formula & space group & case & method & remark & result \\
\hline
In2SSe2 & Cm & sheet, 2 layers & PBE+D3(BJ) & doubtful & electron affinity 5.5 eV \\
Li₄Au₂SiSn & R3m & neutral tin vacancy (V_Sn), 32 atoms/cell & DFT (PBEsol) & - & density of states within about 0.4 eV of the Fermi level 0.271 states/eV per atom \\
Ge & Cmcm & (001) surface, 6.6 Å film, hydrogen-capped & DFT (PBE) & doubtful: the k-points may have missed a band edge, or a crossing of bands & calculated band gap 0.5 eV \\
B20 rhodium germanide(001) surface & - & t_film = 9.7 Å & r2SCAN meta-GGA & doubtful: it includes the strain energy of another functional's geometry & surface energy 1.2 J/m2 \\